First-principles data

| crystal | space group | case | theory | nearest-neighbour distance dNN of H (neighbour: N), charge +1 [Å] | nearest-neighbour distance dNN of H (neighbour: Al), charge -1 [Å] |
|---|---|---|---|---|---|
| GaAl7N8 | Cm | interstitial H, an ordered alloy | r²SCAN | 1.02 | 1.74 |